Computed values

ZrSnS2Se2, sheet; DFT-HSE06 (remark: doubtful); electron affinity 6.24 eV
GeTe, sheet; DFT (LDA); electron affinity 3.67 eV
ZrNCl, two-dimensional crystal, uniaxial strain of -1.5% in the sheet plane, transverse to the shortest primitive vector; DFT (LDA); electron affinity 5.03 eV
GeBi2Te4, two-dimensional crystal, under an in-plane biaxial strain of +2%; DFT-PBE; electron affinity 4.44 eV
CdI2, two-dimensional crystal; DFT-HSE06; electron affinity 3.43 eV
MoO2, sheet, +4% biaxial strain in its plane; DFT-PBEsol; electron affinity 6.15 eV
PbI2, two-dimensional crystal; DFT-PBE; electron affinity 3.96 eV
PbO, two-dimensional crystal, under an in-plane biaxial strain of +2%; DFT-PBE; electron affinity 2.16 eV